r2SCAN+rVV10 predicts that hexagonal Pd2Si(11-21) on cubic CdSe(110) (remark: this method failed a lab check: work of separation) has a work of separation of 0.954 J m⁻².
r2SCAN+rVV10 predicts that F-43m InAs(110) on Imma MgB7(001), fit 2 has a work of separation of 1.89 J m⁻², a shortest nearest-neighbour distance across the interface of 2.04 Å and a potential step due to the interface dipole of 0.220 eV.
r2SCAN+rVV10 gives P-6m2 WC(10-11) on Pnma GeSe(100) (remark: this method failed a lab check: work of separation) a work of separation of 2.38 J m⁻².
r2SCAN+rVV10 predicts that cubic PbS(100) on monoclinic Li3TaO4(001) has a work of separation of 0.702 J m⁻², a shortest nearest-neighbour distance across the interface of 2.69 Å and a potential step due to the interface dipole of -0.351 eV.
r2SCAN+rVV10 predicts that Pm-3m YAg(111) on Pm-3m FeNi3(111) has a work of separation of 3.16 J m⁻², a shortest nearest-neighbour distance across the interface of 2.58 Å and a work function difference (YAg minus FeNi3) of -1.62 eV.
r2SCAN+rVV10 gives cubic Ag(111) on tetragonal Nb5Si3(110) a work of separation of 2.72 J m⁻², a shortest nearest-neighbour distance across the interface of 2.62 Å and a work function difference (Ag minus Nb5Si3) of 0.431 eV.
r2SCAN+rVV10 predicts that cubic ThN(111) on hexagonal Ru(0001), fit 2 has a work of separation of 4.32 J m⁻², a shortest nearest-neighbour distance across the interface of 2.68 Å and a work function difference (ThN minus Ru) of -1.44 eV.
r2SCAN+rVV10 gives orthorhombic ZrSi2(021) on rhombohedral ZnPtF6(12-32), fit 2 (remark: this method failed a lab check: work of separation) a work of separation of 3.33 J m⁻².
r2SCAN+rVV10 gives cubic ZnTe(100) on cubic GeTe(100), fit 2 a work of separation of 0.568 J m⁻², a shortest nearest-neighbour distance across the interface of 2.92 Å and a potential step due to the interface dipole of 0.276 eV.
r2SCAN+rVV10 gives R-3m RbLaO2(10-14) on Pnnm CaCl2(110) a work of separation of 0.375 J m⁻², a shortest nearest-neighbour distance across the interface of 2.08 Å and a potential step due to the interface dipole of -1.24 eV.
r2SCAN+rVV10 predicts that cubic CoSi2(111) on cubic BN(110) (remark: this method failed a lab check: work of separation) has a work of separation of 1.14 J m⁻².
r2SCAN+rVV10 predicts that cubic HoTe(100) on cubic MnO(100) (remark: this method failed a lab check: work of separation) has a work of separation of 1.00 J m⁻².
r2SCAN+rVV10 predicts that I4/mmm In(110) on I4/mcm W5Si3(110) has a work of separation of 2.36 J m⁻², a shortest nearest-neighbour distance across the interface of 2.84 Å and a work function difference (In minus W5Si3) of -0.515 eV.
r2SCAN+rVV10 predicts that cubic MgS(100) on orthorhombic Ca2Ge(100), fit 2 has a work of separation of 0.476 J m⁻², a shortest nearest-neighbour distance across the interface of 2.75 Å and a potential step due to the interface dipole of 0.0229 eV.
r2SCAN+rVV10 gives cubic CoSi(100) on tetragonal TaNi2(112), fit 2 a work of separation of 4.90 J m⁻², a shortest nearest-neighbour distance across the interface of 2.19 Å and a work function difference (CoSi minus TaNi2) of 0.129 eV.
r2SCAN+rVV10 predicts that Zn(0001)/TiN(110) (rock salt structure) has a work of separation of 2.22 J m⁻², a work of adhesion Wad (at most 2γ_metal) of 1.15 J m⁻², an equilibrium wetting angle θeq of 0 deg and an equilibrium interface separation deq of 2.24 Å.
r2SCAN+rVV10 gives cubic Ag(111) on rhombohedral YOF(0001) (remark: this method failed a lab check: work of separation) a work of separation of 0.446 J m⁻².
r2SCAN+rVV10 gives cubic LaMg2(100) on tetragonal RuO2(110) a work of separation of 4.20 J m⁻², a shortest nearest-neighbour distance across the interface of 1.95 Å and a work function difference (LaMg2 minus RuO2) of -2.50 eV.
r2SCAN+rVV10 predicts that hexagonal Lu(0001) on hexagonal BaAg5(0001) has a work of separation of 2.79 J m⁻², a shortest nearest-neighbour distance across the interface of 2.94 Å and a work function difference (Lu minus BaAg5) of -0.288 eV.
r2SCAN+rVV10 predicts that hexagonal K3P(10-10) on orthorhombic GdScO3(110), fit 2 has a work of separation of 0.948 J m⁻², a shortest nearest-neighbour distance across the interface of 2.44 Å and a potential step due to the interface dipole of -1.40 eV.
r2SCAN+rVV10 gives cubic CsAu(100) on cubic BaSnO3(100), fit 2 a work of separation of 0.533 J m⁻², a shortest nearest-neighbour distance across the interface of 3.16 Å and a potential step due to the interface dipole of -2.33 eV.
r2SCAN+rVV10 predicts that rhombohedral BaTiO3(11-20) on cubic BaSnO3(110) has a work of separation of 3.03 J m⁻², a shortest nearest-neighbour distance across the interface of 2.04 Å and a potential step due to the interface dipole of -0.451 eV.
r2SCAN+rVV10 predicts that P63mc MoN(10-10) on P42/nmc ZrO2(001) (remark: this method failed a lab check: work of separation) has a work of separation of 2.52 J m⁻².
r2SCAN+rVV10 gives tetragonal Ti5Te4(100) on rhombohedral CaCO3(10-11) (remark: this method failed a lab check: work of separation) a work of separation of 0.322 J m⁻².
r2SCAN+rVV10 predicts that Pm-3m ZrRu(110) on R-3m KErS2(10-14), fit 2 (remark: this method failed a lab check: work of separation) has a work of separation of 1.27 J m⁻².
r2SCAN+rVV10 predicts that cubic SrO(100) on monoclinic AlNbO4(001) has a work of separation of 0.843 J m⁻², a shortest nearest-neighbour distance across the interface of 1.86 Å and a potential step due to the interface dipole of -1.70 eV.
r2SCAN+rVV10 predicts that rhombohedral SnSb2Te4(0001) on cubic ZrO2(111) has a work of separation of 0.310 J m⁻², a shortest nearest-neighbour distance across the interface of 3.29 Å and a potential step due to the interface dipole of -0.0418 eV.
r2SCAN+rVV10 gives Pm-3m ScPt(110) on Pnma GeS(100) (remark: this method failed a lab check: work of separation) a work of separation of 1.29 J m⁻².
r2SCAN+rVV10 predicts that P-4m2 InGaAs2(100) [zincblende (110)] on P-3m1 ZrSe2(0001) has a work of separation of 0.249 J m⁻², a shortest nearest-neighbour distance across the interface of 3.18 Å and a potential step due to the interface dipole of -0.357 eV.
r2SCAN+rVV10 gives hexagonal WSe2(0001) on tetragonal ThOTe(001) a work of separation of 0.287 J m⁻², a shortest nearest-neighbour distance across the interface of 3.82 Å and a potential step due to the interface dipole of 0.0511 eV.
r2SCAN+rVV10 predicts that cubic InAs(110) on tetragonal Si3Ge(112) [diamond structure (110)] has a work of separation of 1.54 J m⁻², a shortest nearest-neighbour distance across the interface of 2.36 Å and a potential step due to the interface dipole of -0.551 eV.
r2SCAN+rVV10 gives F-43m CdTe(110) on Ibam Ba2ZnAs2(010) a work of separation of 0.466 J m⁻², a shortest nearest-neighbour distance across the interface of 2.78 Å and a potential step due to the interface dipole of 1.74 eV.